Calculated properties

Compound & System & Method & Remark & log10 of the forward rate constant from the adsorbed state (s⁻¹) at 250 °C \\
\hline
amorphous HfO$_2$ film surface with an areal OH density of 6.7/nm² & reaction [C5H7O2]* + Hf(MeCp)2Me2 → Me* + [C5H7O2]Hf(MeCp)2Me* (Hf(MeCp)2Me2 = dimethylbis(methylcyclopentadienyl)hafnium) at a full inhibitor layer of acetylacetone (enol) (bound by Hacac + OH* → C5H7O2* + H2O; 3.3 per nm²), less one molecule per cell,, surface cell area 1.19 nm², p = 10 Pa & transition-state theory on optB88-vdW//r²SCAN+rVV10 & not checked against measurements; an unconfirmed saddle; one patch of a glass that a learned potential made; with estimated vibrations & -8.8 \\
amorphous SiO$_2$ film surface with an areal OH density of 4.1/nm² & reaction [C6H5O]* + HfCl4 → Cl* + [C6H5O]HfCl3 at a full inhibitor layer of phenol (bound by phenol + OH* → C6H5O* + H2O; 4.1 per nm²), less one molecule per cell,, surface cell area 1.45 nm², p = 10 Pa & transition-state theory on rev-vdW-DF2//r²SCAN+rVV10 & not checked against measurements; an unconfirmed saddle; one patch of a glass that a learned potential made; the slab has a lower form; with estimated vibrations & -1.1 \\